Simulation summary

## K2CdO2 [I4/mmm]
HSE06 hybrid DFT results
theoretical minimum direct energy gap: 3.13 eV

## LiLuO₂ [P6₃mc, hexagonal]
HSE06 hybrid DFT results
theoretical VBM–CBM gap: 5.9 eV